DFT results

P63/mcm Hf5Si3(10-11) on I4/mmm ZrAl3(101) / r2SCAN+rVV10 / separation work 3.26 J/m^2 / shortest nearest-neighbor distance across the interface 2.48 Å / junction contact potential -0.68 eV
AlF3(11-20)/Ba3As14(010) interface / r2SCAN+rVV10 / separation work 0.54 J/m^2 / shortest nearest-neighbor distance across the interface 2.51 Å / interface dipole potential 1.67 eV
V3Si(100)/MoSi2(001) interface / r2SCAN+rVV10 / separation work 4.52 J/m^2 / shortest nearest-neighbor distance across the interface 2.34 Å / junction contact potential -0.97 eV
In2O3(110)/tetragonal HfO2(100) interface / r2SCAN+rVV10 / separation work 2.88 J/m^2 / shortest nearest-neighbor distance across the interface 2.08 Å / interface dipole potential -0.01 eV
I4/m Zr5Te4(100) on P2/c InTaO4(110) / r2SCAN+rVV10 (remark: this method failed a lab check: work of separation) / separation work 1.50 J/m^2
P63/mmc InSe(0001) on P-3m1 SrZn2P2(0001) / r2SCAN+rVV10 / separation work 0.47 J/m^2 / shortest nearest-neighbor distance across the interface 2.72 Å / interface dipole potential -0.57 eV
Pnnm CuSe2(010) on C2/m HgCdO2(010) / r2SCAN+rVV10 (remark: this method failed a lab check: work of separation) / separation work 0.65 J/m^2
Gd2O3(110)/CaCN2(01-12) interface / r2SCAN+rVV10 / separation work 1.55 J/m^2 / shortest nearest-neighbor distance across the interface 2.32 Å / interface dipole potential -1.33 eV
Li(110) coating on LiF(001) / r2SCAN+rVV10 (remark: this method failed a lab check: a work of adhesion's change between two substrates) / ideal work of separation (W_sep) 0.22 J/m^2 / W_ad (capped at 2γ_metal) 0.22 J/m^2 / Young's contact angle 126 degrees
Ba(110) on B-ended ReB2(0001) (rhenium diboride structure) / r2SCAN+rVV10 / ideal work of separation (W_sep) 2.17 J/m^2 / W_ad (capped at 2γ_metal) 0.80 J/m^2 / Young's contact angle 0 degrees / equilibrium interfacial distance d_0 2.39 Å
V2AlC(0001)/YPt2(111) interface / r2SCAN+rVV10 / separation work 4.34 J/m^2 / shortest nearest-neighbor distance across the interface 2.44 Å / junction contact potential -0.16 eV
PtGe2(110)/TiSe2(0001) interface / r2SCAN+rVV10 / separation work 0.53 J/m^2 / shortest nearest-neighbor distance across the interface 2.50 Å / junction contact potential -0.92 eV